monoclinic ZrO2 (space group P21/c), indium replacing zirconium, charge 0, spin 1/2, about C1 symmetry, nucleus: O with 2 Zr at 2.04 to 2.11 Å and 1 In at 2.10 Å, 2.72 Å from the atom with the most spin
functional: HSE06
remark: a lower, rearranged state exists
¹⁷O hyperfine coupling (Axx + Ayy + Azz)/3: -6.09 MHz
A_dip(¹⁷O) (A∥ = A_iso + 2A_dip): -5.23 MHz
¹⁷O CQ: -2.51 MHz
EFG asymmetry (Vxx − Vyy)/Vzz: 0.67
spin-up minus spin-down electron count in the atom's Voronoi cell: 0.029 electrons
l = 0 projected spin population in the atom's PAW sphere: 0.001 electrons

HfO2 (space group Pca21), yttrium-zirconium pair (Y_{Hf}–Zr_{Hf}), charge 0, spin 1/2, about C1 symmetry, nucleus: O with 3 Hf at 2.05 to 2.15 Å, 2.7 Å from the atom with the most spin
functional: DD-PBE0 on HSE06 geometries
remark: the electron may be partly the host's own
¹⁷O hyperfine coupling (Axx + Ayy + Azz)/3: -5.24 MHz
A_dip(¹⁷O) (A∥ = A_iso + 2A_dip): -6.91 MHz
¹⁷O CQ: 1.06 MHz
spin-up minus spin-down electron count in the atom's Voronoi cell: 0.039 electrons

hafnon (HfSiO4), bismuth replacing hafnium, charge 0, spin 1/2, about D2d symmetry, nucleus: O with 1 Si at 1.63 Å, 1 Hf at 2.20 Å and 1 Bi at 2.21 Å, 2.21 Å from the atom with the most spin, mean of 4 alike
functional: PBEsol on HSE06 geometries
¹⁷O hyperfine coupling (Axx + Ayy + Azz)/3: -50.3 MHz
A_dip(¹⁷O) (A∥ = A_iso + 2A_dip): -15.2 MHz
¹⁷O CQ: 3.77 MHz
spin-up minus spin-down electron count in the atom's Voronoi cell: 0.095 electrons

alpha-Al2O3 (space group R-3c), hafnium-yttrium pair (Hf_{Al}–Y_{Al}), charge 0, spin 1/2, about C3 symmetry, nucleus: O with 2 Al at 1.83 to 1.85 Å, 1 Hf at 2.14 Å and 1 Y at 2.28 Å, 2.14 Å from the atom with the most spin, mean of 3 alike
functional: r²SCAN on HSE06 geometries
remark: in a test radical the isotropic part was over 25% off the all-electron value
¹⁷O hyperfine coupling (Axx + Ayy + Azz)/3: -11.0 MHz
A_dip(¹⁷O) (A∥ = A_iso + 2A_dip): -4.30 MHz